Formula & Space group & Method & Volume [Å³/atom] \\
\hline
MoRu3Co2 & P-6m2 & r2SCAN meta-GGA & 13.1 \\
Mg2HfIn & C2/m & HSE12s & 21.2 \\